Crystal, Space group, Functional, Optical dielectric constant calculated with r2SCAN
Bi3SbS6, "P21/m, #11", r2SCAN, 11.43